compound; space group; case; method; density of states within about 0.4 eV of the Fermi level [states/eV per atom]
TiRu₂Pt₂Al₃; No. 99; Ni replacing Ru (next to 4 Al, 1 Pt, 5 Ru and 4 Ti), 1 out of 8; HSE06; 0.213